Q: What does r2SCAN give for orthorhombic YNiCu (Cmcm, orthorhombic) (remark: −2.24 eV on another face)?
A: The E_ads of CO (r2SCAN) is -2.02 eV.

Task: estimate the r2SCAN result for orthorhombic Er2Os (Pnma, orthorhombic) (remark: −2.50 eV and −3.50 eV on other faces).
Answer: E_ads of CO (r2SCAN) -2.89 eV

Task: estimate the r2SCAN result for the (0001) surface of HfZr2Al4C6 (R-3m).
Answer: E_ads of CO (r2SCAN) -0.47 eV

Q: What does r2SCAN give for a (1 1 1)-oriented surface of cubic Hf2Rh6H (Fm-3m, cubic)?
A: The E_ads of CO (r2SCAN) is -2.61 eV.

Task: estimate the r2SCAN result for the (0001) surface of Ti3Al (P63/mmc).
Answer: E_ads of CO (r2SCAN) -3.269 eV

Q: What does r2SCAN give for a (1 0 2)-oriented surface of orthorhombic WGe2 (Pnma, orthorhombic)?
A: The E_ads of CO (r2SCAN) is -1.497 eV.

Task: estimate the r2SCAN result for a (1 0 0)-oriented surface of FeB-type TiB (slab: large).
Answer: E_ads of CO (r2SCAN) -3.44 eV

Task: estimate the r2SCAN result for a (0001)-oriented surface of trigonal HfTaGaC (P-3m1, trigonal).
Answer: E_ads of CO (r2SCAN) -3.188 eV

Task: estimate the r2SCAN result for a (2 1 1)-oriented surface of FeB-type TiSi (Pnma, orthorhombic) (slab: large).
Answer: E_ads of CO (r2SCAN) -2.03 eV

Q: What does r2SCAN give for a (0 1 0)-oriented surface of orthorhombic Tm2Ni2In (Cmmm, orthorhombic)?
A: The E_ads of CO (r2SCAN) is -2.40 eV.

Q: What does r2SCAN give for a (1 1 1)-oriented surface of L12 Pt3Sn?
A: The E_ads of CO (r2SCAN) is -1.945 eV.

Task: estimate the r2SCAN result for a (0 0 1)-oriented surface of orthorhombic Ba3Al2Si2 (Immm, orthorhombic).
Answer: E_ads of CO (r2SCAN) -0.94 eV